Within PBEsol, a (010)-oriented monoclinic InAuNiSn surface (#12) (10.3-Å-thick slab) is found to have a density of states within about 0.2 eV of the Fermi level of 0.526 states/eV per atom.